DFT results

Calculations on the reaction O-H* + HfCp(OMe)3 → O-Hf(OMe)3* + CpH (HfCp(OMe)3 = (cyclopentadienyl)trimethoxohafnium) at a full inhibitor layer of (dimethylamino)trimethylsilane (bound by SiMe3(NMe2) + H* → SiC3H9* + C2H7N; 2.5 per nm²) on amorphous HfO2 with 6.7×10¹⁴ OH/cm² (slab cell with a surface area of 1.19 nm²) with ωB97M-V//r2SCAN+rVV10 (remark: not checked against measurements; one patch of a glass that a learned potential made) yield a saddle-point energy relative to the isolated reactants of 1.03 eV, an E_a from the adsorbed state of 2.05 eV, an E_TS(inhibited) − E_TS(uninhibited), each at its best site of 2.54 eV, a reaction energy from the separated reactants to the adsorbed products of 0.62 eV and a reaction energy from the separated reactants to the separated products of -0.71 eV.
With optB88-vdW//r2SCAN+rVV10, we obtain for the reaction Ru(EtCp)2 → C14H17Ru* + H* (by C-H scission; Ru(EtCp)2 = bis(ethylcyclopentadienyl)ruthenium) at a full inhibitor layer of octylphosphonic acid (bound by OctPO3H2 → PC8H18O3* + ½ H2; 5.7 per nm²) on bare Ru(0001) (1.57 nm² cell) (remark: not checked against measurements; a structure isn't fully relaxed; a surface atom is drawn up, over an unknown barrier; from a constrained structure, not a true saddle) a saddle-point energy relative to the isolated reactants of 11.71 eV, an E_a from the adsorbed state of 12.37 eV and an E_TS(inhibited) − E_TS(uninhibited), each at its best site of 13.39 eV.